DFT results

monoclinic SnSi₅Ge₆ (P2), neutral interstitial Si (Siᵢ), 24-atom host supercell; PBE0; largest local magnetic moment (spin contribution): 0.000 μ_B